{"formula": "La2PbO5", "sg": "Pbam, No. 55", "xc": "DFT-r2SCAN", "modulus of rigidity (Hill average) [GPa]": 61.79, "polycrystalline Young's modulus (Hill) [GPa]": 162.3, "polycrystalline Poisson's ratio ν (Hill average)": 0.314, "polycrystalline P-wave velocity [km/s]": 5.246, "transverse sound velocity vt of the polycrystalline aggregate [km/s]": 2.734, "Debye temperature ΘD from the average sound velocity [K]": 376.2}
{"formula": "LuZn2", "sg": "Imma", "case": "(110) surface, 9.1 Å film", "xc": "DFT-r2SCAN", "nearest-neighbor distance averaged over all atoms [Å]": 2.642, "film thickness (nucleus to nucleus) [Å]": 8.354, "minimum atomic pair distance r_min [Å]": 2.502}
{"formula": "In6P4AsSb", "sg": "C2", "case": "neutral P vacancy (site 4 of 4), 36-atom cell, from the pure elements", "xc": "PET-OMat-S (machine-learned potential)", "formation energy E_f [eV]": 1.75}
{"formula": "BaPdAlSi2", "sg": "I-4m2", "xc": "PBEsol+SOC", "electronic density of states near the Fermi level (within about 0.2 eV) [states/eV per atom]": 0.276}
{"formula": "Mg2Sn2GeO8", "sg": "C2/m, No. 12", "case": "substitutional silicon impurity at the tin site (Si(Sn)), 1 in every 4 substituted", "xc": "AM05", "calculated largest energy gap near the Fermi level [eV]": 2.653, "calculated ε(lowest unoccupied) − ε(highest occupied) [eV]": 2.653}
{"formula": "Zr3NiCu2Al3", "sg": "P-62m, No. 189", "case": "(10-10) facet, film thickness 16.9 Å", "xc": "DFT-HSE06", "calculated electronic band gap [eV]": 0.00}
{"formula": "InGa5PAs5", "sg": "Pm", "case": "Al substituting for Ga (site 4 of 5), 1 in 10", "xc": "r2SCAN+D3(BJ)", "substitution energy [eV]": -0.32}
{"formula": "FeAl6Si2", "sg": "P-62m", "case": "(10-10) surface, 17.3 Å film", "xc": "DFT-PBEsol", "electronic density of states near the Fermi level (within about 0.2 eV) [states/eV per atom]": 0.307}